Cu6InGe (P-6m2) was studied in DFT-r2SCAN, where its bulk modulus B<sub>0</sub> equals 132 GPa. Within DFT-r2SCAN, Ge<sub>2</sub>HoMn<sub>2</sub> (No. 139) is found to have a bulk modulus B<sub>0</sub> of 87 GPa. Within r2SCAN+U, Na3Co(NO2)6 (R-3) is found to have a bulk modulus B<sub>0</sub> of 34 GPa. GaInSc<sub>4</sub>Zn<sub>2</sub> (No. 166) was studied in DFT-r2SCAN, where its bulk modulus B<sub>0</sub> equals 81 GPa. Within r2SCAN+U, FeAlIrO6 (P-31c) is found to have a bulk modulus B<sub>0</sub> of 194 GPa. AlIn<sub>3</sub>Sc<sub>2</sub> (No. 65) was studied in DFT-r2SCAN, where its bulk modulus B<sub>0</sub> equals 72 GPa. LaNi2GeAs (P4/nmm) was studied in DFT-r2SCAN, where its bulk modulus B<sub>0</sub> equals 125 GPa. Cu<sub>2</sub>In<sub>2</sub>MgS<sub>5</sub> (No. 8) was studied in DFT-r2SCAN, where its bulk modulus B<sub>0</sub> equals 70 GPa. Ir<sub>2</sub>Zr (No. 141) was studied in DFT-r2SCAN, where its bulk modulus B<sub>0</sub> equals 250 GPa. GeSn<sub>3</sub>Zr<sub>5</sub> (No. 193) was studied in DFT-r2SCAN, where its bulk modulus B<sub>0</sub> equals 117 GPa. Within DFT-r2SCAN, CaO<sub>3</sub>Sr<sub>2</sub> (No. 164) is found to have a bulk modulus B<sub>0</sub> of 100 GPa. Within r2SCAN+U, BaNiRu₂O₈ (C2/m) is found to have a bulk modulus B<sub>0</sub> of 41 GPa. CaLaPd4Ga2 (P-6m2) was studied in DFT-r2SCAN, where its bulk modulus B<sub>0</sub> equals 76 GPa. SbZr<sub>3</sub> (No. 82) was studied in DFT-r2SCAN, where its bulk modulus B<sub>0</sub> equals 110 GPa. Au<sub>2</sub>CaIn<sub>4</sub>Sr (No. 38) was studied in DFT-r2SCAN, where its bulk modulus B<sub>0</sub> equals 59 GPa. Within DFT-r2SCAN, Cu<sub>2</sub>S<sub>3</sub>Si (No. 43) is found to have a bulk modulus B<sub>0</sub> of 88 GPa.